Calculated properties

| crystal | symmetry | system | functional | remark | result |
|---|---|---|---|---|---|
| the reaction cyclo[CHCHCHCHCHCHCHCH]* → cyclo[CCHCHCHCHCHCHCH]* + H* on Al/Cu-terminated η2-CuAl(001) (axes b < c < a) | - | - | rev-vdW-DF2 | not checked against measurements | reaction energy (each species adsorbed separately) 0.71 eV |
| amorphous In-Ga-Zn oxide (In:Ga:Zn = 3:2:1) | - | Ga atom (bonded to 5 O at 1.90 to 1.99 Å), defect-free, quenched sample 8 | HSE06 on r2SCAN geometries | such values missed their lab check; a learned potential made the glass | quadrupole coupling C_Q of ⁷¹Ga 21.0 MHz |
| β-Ga2O3 | - | In–Li complex (In_Ga–Li_Ga), charge -1, spin 1/2, on the Ga site with 4 O at a mean 1.84 Å and the Ga site with 6 O at a mean 2.00 Å, about C1 symmetry, nucleus: O with 1 Ga at 1.98 Å, 1 Li at 2.00 Å and 1 In at 2.17 Å, with the most spin | DD-PBE0 on HSE06 geometries | - | isotropic ¹⁷O hyperfine coupling a -46.4 MHz; axial ¹⁷O hyperfine coupling b (A∥ = a + 2b) -133 MHz; quadrupole coupling eQVzz/h of ¹⁷O -14.6 MHz; net spin on the atom (in its Voronoi cell) 0.908 electrons |
| α-Al2O3 | - | Cr incorporated on the Al sublattice, charge -1, spin 2, about C1 symmetry, nucleus: Al with 6 O at 1.81 to 1.99 Å, 3.2 Å from the atom with the most spin | DD-PBE0 on HSE06 geometries | the isotropic part lacks core polarization | isotropic ²⁷Al hyperfine coupling a 2.67 MHz; axial ²⁷Al hyperfine coupling b (A∥ = a + 2b) 0.64 MHz |
| HfZrO4 | Pc | Sc on Hf's site next to interstitial H, polar orthorhombic phase, Hf and Zr in alternate (001) planes, charge +1, spin 1/2, about C1 symmetry, nucleus: O with 1 Sc at 2.15 Å, 1 Hf at 2.26 Å and 1 Zr at 2.28 Å, with the most spin | DD-PBE0 on HSE06 geometries | - | isotropic ¹⁷O hyperfine coupling a -42.4 MHz; axial ¹⁷O hyperfine coupling b (A∥ = a + 2b) -118 MHz; quadrupole coupling eQVzz/h of ¹⁷O -13.3 MHz; net spin on the atom (in its Voronoi cell) 0.787 electrons |
| surface of amorphous InGaZnO4, initially clean, on which O atoms at an areal density of 6.0 nm⁻² have each been replaced with 2 Cl | - | removal of one surface atom as GaCl3(g), 1.16 nm² surface cell | RPBE//r2SCAN+rVV10 | not checked against measurements; a rebuilt layer, which a real surface needn't reach; an upper bound; one patch of a glass that a learned potential made | removal energy (at the easiest site found, with any ligands taken from the surface) -0.24 eV |
| Si3N4/Si(001) stack | - | N atom (bonded to 3 Si at 1.65 to 1.78 Å; 2.8 Å from the defect's centre; 3.7 Å into the amorphous Si3N4 from the other interface) at an N vacancy (charge +1; 4.3 Å into the amorphous Si3N4 from the interface) in a stack | PBEsol ΔSCF on HSE06 geometries | atoms' shifts narrowly missed their lab check; one small model of the interface | core-level N 1s binding-energy shift (relative to the same atom without the defect) 1.21 eV; initial-state part of the N 1s shift (relative to the same atom without the defect) 1.42 eV; final-state (screening) part of the N 1s shift (relative to the same atom without the defect) -0.21 eV |
| monoclinic HfO2 | No. 14 | N–Ti complex (N_O–Ti_Hf), charge -1, on the O site with 4 Hf at 2.14 to 2.25 Å, atom: N with 1 Ti at 1.94 Å and 3 Hf at 2.16 to 2.25 Å, part of the defect | HSE06 ΔSCF on r2SCAN geometries | such values missed their lab check | core-level N 1s binding-energy shift (relative to N on O's site at charge -1) 0.23 eV |
| α-cristobalite SiO2(101) with 4.9 single silanols per nm² | - | C atom (in C12H15HfS; bonded to 3 H and C; one of 2 alike) of the adsorbed product of the step O-Hf(MeCp)2(OMe)* + H2S → O-Hf(MeCp)2(SH)* + MeOH (earlier: Hf(MeCp)2Me(OMe) binds at O-H and loses Me as CH4), coverage 0.61 per nm² | PBEsol ΔSCF on r2SCAN+rVV10 geometries | not checked against measurements; the product may have lower forms | core-level C 1s binding-energy shift (relative to C bonded to 3 H and C in gaseous Hf(MeCp)2Me(OMe)) -0.22 eV |
| bare InAs(110) | - | band of the Mo-Cl stretch of Cl bonded to Mo (one mode per cell) at the reacting site after the step MoO2Cl2 → MoO2Cl* + Cl*, 1.6 nm² cell | GGA-PBEsol | not checked against measurements; the product may have lower forms | infrared intensity (per cell, field normal to the surface) 38 km/mol |
| H/Ge(111) at a coverage of one H on every top-layer Ge atom | - | etch step (*Ge)Ge(OH)3 + HF(g) → *GeH + GeF(OH)3(g) (HF breaking the last Ge-Ge back bond; once the site has reacted with 2 H2O), 1.25 nm² surface cell | HSE06-D3(BJ)//r2SCAN+rVV10 | not checked against measurements | adsorption energy before reaction (negative if bound) -0.51 eV |
| reaction Al(EtCp)(CH3)2* → Al(EtCp)(CH3)* + CH3* on Al/Ni-terminated NiAl(110) | - | - | harmonic transition-state theory on optB88-vdW//rev-vdW-DF2 | the same calculation in rev-vdW-DF2 missed its lab check on barriers; an adsorbate's ring lies on the surface, and has nearly left its metal | log10 of the forward rate constant in s⁻¹ (200 °C) 13.0; log10 of the forward rate constant in s⁻¹ (300 °C) 13.1; log10 of the forward rate constant in s⁻¹ (400 °C) 13.1 |
| GaMe3 adsorbed on bare diamond(100), with symmetric dimers (2×1) | - | coverage 0.99 per nm², reacted: split into GaCH3 (on C) and 2 × CH3 (on C), 2 Ga-C bonds opened | RPBE-D3//r2SCAN+rVV10 | the same calculation in r2SCAN+rVV10 missed its lab check; other products may be lower | reactive adsorption energy from the gas (negative if exothermic) -4.76 eV |
| monoclinic ZrO2 | No. 14 | Ge–F complex (Ge_Zr–F_i), charge 0, spin 1/2, about C1 symmetry, nucleus: O with 3 Zr at 2.06 to 2.14 Å, 2.49 Å from the atom with the most spin | HSE06 hybrid DFT | a lower, rearranged state exists | principal ¹⁷O hyperfine value (smallest in size) -0.62 MHz; principal ¹⁷O hyperfine value (middle in size) -0.78 MHz; principal ¹⁷O hyperfine value (largest in size) -19.2 MHz; core-polarization part of the isotropic ¹⁷O hyperfine coupling 4.95 MHz |
| Σ3 (112)[1-10] symmetric tilt grain boundary in fcc Ir | - | tensile loading along the GB normal, 0 K, lateral cell constrained, 32 sites, minimum in-plane width 2.7 Å, GBs 13 Å apart, E_cut = 450 eV, strain referred to the clean bicrystal length | r2SCAN meta-GGA | - | distance between the Ir-Ir neighbours that the load stretches most (at 0% strain) 2.78 Å; radius of the largest void, to the nearest nucleus (at 0% strain) 2.0 Å |
| diffusion of Ga along the fcc Rh Σ5 (310)[001] symmetric tilt GB | - | - | r2SCAN meta-GGA | this method missed its lab check | segregation energy from its most stable site in bulk Rh (negative if bound) -0.30 eV |
| excess Sb atom in non-crystalline Ni60Nb40 | - | relaxed from the largest voids, site-averaged | RPBE on r2SCAN geometries | the same calculation in r2SCAN missed its lab check; a learned potential made the glass; single hops understate the barrier to diffusion | barrier of the easiest single hop 1.57 eV |
| gas-phase Pt(CH2CHCH2)2···Si2H6 adduct formed prior to ligand exchange to PtH(CH2CHCH2) and CH2CHCH2SiH2SiH3 | - | multiplicity = 1 | ωB97X-D3(BJ) | - | entropy at 298 K and 1 bar relative to the separated reactants -147.7 J/(mol K); Pt-Si distance (additional bond between the two reactants) 2.33 Å; total Hirshfeld charge on the first reactant's atoms 0.16 e |
| Ru2Si | Pnma | free-standing 0.8 nm thick (010) film, 4 atomic layers, 300 K, current along [001] | r2SCAN meta-GGA | not checked against measurements | ballistic conductance per width 2.74 G₀/nm; ballistic conductance per cross-sectional area 0.265 ×10¹⁵ S/m²; ratio to the bulk's ballistic conductance per area 0.489; ratio to the bulk's conductivity (at the same constant relaxation time) 0.326 |
| the reaction SiH(CH3)3* → SiH(CH3)2* + CH3* on Mo(110) precovered with 10.7 F per nm² | - | 1.12 nm² cell | harmonic transition-state theory on optB88-vdW//rev-vdW-DF2 | the same calculation in rev-vdW-DF2 missed its lab check on clean surfaces' barriers; the layer rearranges into a higher form than its reference, and a lower one may exist; the layer has a lower arrangement that the search missed; only an estimate, as no saddle converged; may be too fast, as any rise to the separated fragments isn't counted | log10 of the forward rate constant in s⁻¹ (200 °C) -4.5; log10 of the forward rate constant in s⁻¹ (300 °C) -1.7; log10 of the forward rate constant in s⁻¹ (400 °C) 0.4 |
| wurtzite BeO | - | interstitial Fe | HSE06 hybrid DFT | a lower state may be missing; not converged with the cell's size; less sure for a partly filled d or f shell; the host's gap may be too narrow; the guest may have taken a host atom's site; this method missed its lab check | transition level above valence band (0/-2) 8.00 eV; transition level below conduction band (0/-2) 1.56 eV |
| S at the Σ9 (114)[1-10] symmetric tilt grain boundary in bcc W | - | interstitial occupancy, solute areal density of 2.35×10¹⁴ cm⁻² | PBEsol + Landauer transport | the same calculation in r2SCAN missed its lab check on pure metals' clean boundaries; may not be converged | specific resistance added to the clean boundary's 0.24 fΩ m²; specific resistance 1.46 fΩ m²; mean electron reflection probability 58.2 %; Landauer conductance per area 0.3982 ×10¹⁵ S/m² |
| chlorinated rutile TiO2(110), with 2.6 terminal Cl and 2.6 bridging Cl per nm² | - | recoil ejection of TiCl from the surface, TiCl with 5 Ti-O bonds to the surface given 23.34 eV of translational energy straight out along the normal, its Ti starting 2.21 Å under the highest atom, single run in a 1.15 nm² cell at 0 K | r2SCAN molecular dynamics | - | kinetic energy of the TiCl along the normal (at 71.56 fs) 3.72 eV; kinetic energy of the TiCl along the normal (at 88.51 fs) 2.86 eV; kinetic energy of the TiCl along the normal (at 110.74 fs) 2.22 eV; kinetic energy of the TiCl along the normal (at 132.77 fs) 1.89 eV; kinetic energy of the TiCl along the normal (at 159.53 fs) 1.64 eV |
| gaseous CCl3I | - | name: trichloroiodomethane | binary-encounter-Bethe (BEB) theory on G0W0 levels//ωB97X-D3(BJ) | not checked against measurements | electron energy at the peak of the ionization cross section 65 eV |